Simulation summary

formula; space group; case; functional; remark; result
orthorhombic RuSc2P; Amm2; -; r²SCAN; -; volume 18 Å³/atom
cubic NbAuF6; Fm-3m; -; SCAN+rVV10; doubtful; hole mass (harmonic mean over directions) 1.805 m_e
monoclinic GaAuCs2H6; Cm; -; r²SCAN; -; calculated band gap 4.2 eV
FeCu2Ga4; I4/mmm; on the lattice of FeCu2Al4; PET-OMat-S (machine-learned potential); -; lowest optical phonon at the zone centre (negative if imaginary) 65.52 cm⁻¹
orthorhombic IrVZr; Imma; -; PET-OMat-S (machine-learned potential); -; lowest optical phonon at the zone centre (negative if imaginary) 108.4 cm⁻¹
trigonal Mo3S2Se2Te2; P3m1; -; LDA+SOC; -; density of states within about 0.2 eV of the Fermi level 0.416 states/eV per atom
NbGa; Cmcm; -; HSEsol; without LO-TO splitting; top optical phonon 312 cm-1
K2CuIrH6; P-3m1; +0.5% biaxial strain in the (0001) plane; r²SCAN; -; calculated smallest direct gap 2.021 eV
monoclinic Zn2Be2Te3S; Pm; -; GGA-PBEsol; -; "hole mass (harmonic mean over directions) 0.398 m_e; shear modulus (Hill average) 33.28 GPa; Young's modulus (Hill average) 84.06 GPa; highest zone-centre vibration of the computed cell 531.0 cm⁻¹; energy of mixing from BeZnTe2 and BeZnS2 in the Pmn21 structure 53.42 meV/atom; Poisson's ratio (Hill average) 0.263"
CoMo3; Immm; -; LDA+SOC; -; net moment 0.3 μB/atom
tetragonal Li7O2I3; I4/mmm; on the lattice of Li7O2Br3; HSE; -; calculated band gap 5.3 eV
orthorhombic RuMo3Nb4; Pmmm; -; HSE; -; energy of formation -0.3 eV/atom
monoclinic Cd3PbSe4; Cm; -; r2SCAN+rVV10; -; hole mass (harmonic mean over directions) 0.683 m_e
tetragonal GaZr5; P4/mmm; -; HISS; -; lowest optical phonon at the zone centre (negative if imaginary) 88.21 cm⁻¹
ScGaN2; R3m; -; r²SCAN; -; "lattice constant a 3.307 Å; lattice constant c 32.67 Å; density 4.595 g/cm³; mean distance to the nearest neighbour 1.996 Å"
orthorhombic CaSe3; Aea2; -; mTASK; -; calculated band gap 1.1 eV
monoclinic NaBO2; C2/c; on the lattice of AgBO2; rVV10; -; lowest optical phonon at the zone centre (negative if imaginary) 48.88 cm⁻¹
cubic Al2Mg6N; Fm-3m; -; PET-OMat-S (machine-learned potential); -; "longitudinal speed of sound in a polycrystal 6.799 km/s; transverse speed of sound in a polycrystal 3.958 km/s; elastic Debye temperature 496.1 K"
tetragonal Pt2TiZrSi2; P-4m2; -4.5% biaxial strain in the (001) plane; GGA-PBEsol; without LO-TO splitting; top optical phonon 364 cm-1
cubic ZnRhZr2; Fm-3m; -; r²SCAN; -; "density 8.037 g/cm³; mean distance to the nearest neighbour 2.866 Å; lattice constant a 6.618 Å; mean distance from the Zr site to its 8 nearest neighbours 2.866 Å"
NiPtAl2; I-4m2; -; HSE; -; bulk modulus 185 GPa
cubic AlZr3C; Pm-3m; -; WC; -; density of states within about 0.2 eV of the Fermi level 0.469 states/eV per atom
tetragonal CoLaSi3; I4mm; -; r²SCAN; -; "resistivity from phonons at 300 K (in the basal plane) 26.38 μΩ cm; resistivity from phonons at 300 K (along c) 32.23 μΩ cm; electron-phonon coupling constant λ 0.397; electrons' mean free path at 300 K 6.914 nm"
orthorhombic Ga5PAsSb3; Imm2; at 1 GPa; r²SCAN; -; volume 25 Å³/atom
rhombohedral Ga5N2As3; R3m; at 12 GPa; MACE-MPA-0 (machine-learned potential); -; volume 16 Å³/atom
tetragonal Cu4Si; I4/m; -; optPBE-vdW; -; volume 12 Å³/atom
monoclinic ZnCdMg2Se4; Cm; -; HSE; -; "mean distance from Cd to its 4 nearest neighbours 2.636 Å; mean distance from Mg to its 4 nearest neighbours 2.575 Å"
cubic TiS2; Fd-3m; +2.25% shear strain between [110] and [001]; GFN1-xTB (tight binding); -; "energy relative to the unstrained cell 0.747 meV/atom; shear stress 0.567 GPa"
tetragonal RhTa; P4/mmm; -; HSE; -; "density of states within about 0.2 eV of the Fermi level 0.641 states/eV per atom; mean Fermi velocity 7.131 10⁵ m/s"
orthorhombic ZnCsI3; Cmc2_1; at 1.5 GPa; r²SCAN; -; volume 40 Å³/atom
orthorhombic ZnBa2O3; Cmc2_1; -; GGA-PBEsol; -; static permittivity 24
trigonal Zn3HgSeTe3; P3m1; -; PBEsol+D3(BJ); -; volume 27 Å³/atom